Calculated properties

Calculations on a Zn atom (bonded to 4 O; 3.71 Å from the defect) at an O vacancy (charge 0; the missing O was bonded to 1 In and 3 Zn; nearest metals Zn at 1.8 Å, Zn at 1.8 Å, Zn at 1.8 Å, In at 2.2 Å and Zn at 3.1 Å) in non-crystalline In-Zn oxide of metal composition In:Zn = 1:3 with r2SCAN (remark: such values missed their lab check; a learned potential made the glass; includes a lasting rearrangement of the glass) yield a ⁶⁷Zn NMR quadrupolar coupling parameter C_Q of 21.8 MHz and an electric field gradient asymmetry parameter of 0.57. Calculations on a Zn atom (bonded to 4 O; 3.19 Å from the defect) at interstitial H (charge -1; as a hydroxyl; nearest metals Zn at 2.5 Å, In at 2.7 Å, In at 2.7 Å, In at 2.9 Å and Ga at 3.1 Å) in amorphous InGaZnO_x (In/Ga/Zn molar ratio 4/2/3) with LAK on r2SCAN geometries (remark: such values missed their lab check; a learned potential made the glass; it may ionize in a larger cell; metals trap two of the electrons, and in HSE06 such forms are almost never as stable as charge +1) yield a ⁶⁷Zn NMR quadrupolar coupling parameter C_Q of -18.2 MHz. Calculations on a Zn atom (bonded to 4 O at 1.89 to 2.08 Å) in amorphous In-Ga-Zn oxide (In:Ga:Zn = 2:1:1) (defect-free, quenched sample 7) with HSE06 on r2SCAN geometries (remark: such values missed their lab check; a learned potential made the glass) yield a ⁶⁷Zn NMR quadrupolar coupling parameter C_Q of -27.4 MHz. Calculations on a Zn atom (bonded to 4 O; 3.79 Å from the defect) at an O vacancy (charge 0; the missing O was bonded to 1 Ga and 2 Zn; nearest metals Ga at 1.5 Å, Zn at 1.6 Å, Zn at 2.0 Å, Ga at 3.1 Å and Zn at 3.6 Å) in non-crystalline Ga-Zn oxide of metal composition Ga:Zn = 1:2 with r2SCAN (remark: such values missed their lab check; a learned potential made the glass) yield a ⁶⁷Zn NMR quadrupolar coupling parameter C_Q of 3.3 MHz and an electric field gradient asymmetry parameter of 0.70. With HSE06 on r2SCAN geometries, we obtain for a Zn atom (bonded to 4 O at 1.92 to 2.10 Å) in low-density a-InGaZnO₄ (ρ = 5.53 g/cm³) (defect-free quenched configuration #4) (remark: such values missed their lab check; a learned potential made the glass; the sign means little, as η is near 1) a ⁶⁷Zn NMR quadrupolar coupling parameter C_Q of 22.1 MHz. Calculations on a Zn atom (bonded to 4 O; 3.04 Å from the defect) at interstitial H (charge -1; as H on metal; nearest metals Zn at 1.7 Å, In at 2.0 Å, Zn at 3.0 Å, In at 3.0 Å and Zn at 3.5 Å) in amorphous In-Ga-Zn oxide (In:Ga:Zn = 2:1:3) with r2SCAN (remark: such values missed their lab check; a learned potential made the glass; usually not the lowest form at this charge) yield a ⁶⁷Zn NMR quadrupolar coupling parameter C_Q of -33.4 MHz and an electric field gradient asymmetry parameter of 0.36. Calculations on a Zn atom (bonded to 4 O; 2.60 Å from the defect) at interstitial H (charge -1; as a hydroxyl; nearest metals Zn at 2.5 Å, Zn at 2.5 Å, Zn at 2.6 Å, Zn at 2.6 Å and Zn at 3.1 Å) in non-crystalline Ga-Zn oxide of metal composition Ga:Zn = 1:5 with LAK on r2SCAN geometries (remark: such values missed their lab check; a learned potential made the glass; metals trap two of the electrons, and in HSE06 such forms are almost never as stable as charge +1; includes a lasting rearrangement of the glass) yield a ⁶⁷Zn NMR quadrupolar coupling parameter C_Q of 29.0 MHz. Calculations on a Zn atom (bonded to 4 O; 3.35 Å from the defect) at interstitial H (charge +1; as a hydroxyl; nearest metals Zn at 2.5 Å, Zn at 2.6 Å, Ga at 2.7 Å, In at 2.7 Å and In at 2.9 Å) in amorphous InGaZnO_x (In/Ga/Zn molar ratio 2/2/1) with HSE06 on r2SCAN geometries (remark: such values missed their lab check; a learned potential made the glass) yield a ⁶⁷Zn NMR quadrupolar coupling parameter C_Q of -20.2 MHz. Calculations on a Zn atom (bonded to 4 O; 3.13 Å from the defect) at interstitial H (charge -1; as H on metal; nearest metals In at 1.9 Å, In at 2.0 Å, Zn at 3.1 Å, Zn at 3.2 Å and In at 3.3 Å) in amorphous In-Ga-Zn oxide (In:Ga:Zn = 2:1:2) with LAK on r2SCAN geometries (remark: such values missed their lab check; a learned potential made the glass; the structure isn't a minimum in HSE06; usually not the lowest form at this charge) yield a ⁶⁷Zn NMR quadrupolar coupling parameter C_Q of -20.9 MHz. With HSE06 on r2SCAN geometries, we obtain for a Zn atom (bonded to 4 O; to 3 O without the defect; 3.87 Å from the defect) at an O vacancy holding one H (charge -1; as H on metal; the missing O was bonded to 1 In, 1 Ga and 2 Zn; nearest metals Zn at 1.6 Å, In at 1.6 Å, Zn at 2.1 Å, Zn at 2.4 Å and Ga at 2.9 Å) in amorphous InGaZnO_x (In/Ga/Zn molar ratio 1/1/4) (remark: such values missed their lab check; a learned potential made the glass; it may ionize in a larger cell; metals trap two of the electrons, and in HSE06 such forms are almost never as stable as charge +1) a ⁶⁷Zn NMR quadrupolar coupling parameter C_Q of 31.7 MHz. Calculations on a Zn atom (bonded to 4 O; 3.11 Å from the defect) at an O vacancy holding one H (charge -1; as H on metal; the missing O was bonded to 3 In and 1 Ga; nearest metals Ga at 2.3 Å, In at 2.3 Å, In at 2.4 Å, In at 2.5 Å and Zn at 3.1 Å) in amorphous In-Ga-Zn oxide (In:Ga:Zn = 1:2:1) with LAK on r2SCAN geometries (remark: such values missed their lab check; a learned potential made the glass; it may ionize in a larger cell; metals trap two of the electrons, and in HSE06 such forms are almost never as stable as charge +1; includes a lasting rearrangement of the glass) yield a ⁶⁷Zn NMR quadrupolar coupling parameter C_Q of 20.4 MHz. Calculations on a Zn atom (bonded to 4 O at 1.95 to 2.00 Å) (the lower in coupling of 2 such) in non-crystalline In-Zn oxide of metal composition In:Zn = 1:5 (defect-free quenched configuration #1) with r2SCAN with semicore states (remark: such values missed their lab check; a learned potential made the glass) yield a ⁶⁷Zn NMR quadrupolar coupling parameter C_Q of 6.4 MHz. With LAK on r2SCAN geometries, we obtain for a Zn atom (bonded to 4 O; to 5 O without the defect; 3.99 Å from the defect) at an O vacancy holding two H (charge 0; as two H on metals; the missing O was bonded to 2 In and 2 Zn; nearest metals Zn at 2.1 Å, Zn at 2.2 Å, In at 2.2 Å, In at 2.5 Å and Zn at 3.5 Å) in amorphous InGaZnO_x (In/Ga/Zn molar ratio 1/1/2) (remark: such values missed their lab check; a learned potential made the glass) a ⁶⁷Zn NMR quadrupolar coupling parameter C_Q of -18.7 MHz. Calculations on a Zn atom (bonded to 5 O at 1.93 to 2.24 Å) in amorphous In-Zn oxide (In:Zn = 1:1) (defect-free, quenched sample 3) with LAK on r2SCAN geometries (remark: such values missed their lab check; a learned potential made the glass) yield a ⁶⁷Zn NMR quadrupolar coupling parameter C_Q of -15.9 MHz. Calculations on a Zn atom (bonded to 4 O at 1.95 to 2.09 Å) in amorphous InGaZnO_x (In/Ga/Zn molar ratio 5/1/6) (defect-free quenched configuration #1) with r2SCAN (remark: such values missed their lab check; a learned potential made the glass) yield a ⁶⁷Zn NMR quadrupolar coupling parameter C_Q of 21.9 MHz and an electric field gradient asymmetry parameter of 0.36. With LAK on r2SCAN geometries, we obtain for a Zn atom (bonded to 4 O at 1.92 to 1.97 Å) in non-crystalline In-Zn oxide of metal composition In:Zn = 5:1 (defect-free quenched configuration #2) (remark: such values missed their lab check; a learned potential made the glass) a ⁶⁷Zn NMR quadrupolar coupling parameter C_Q of -17.0 MHz.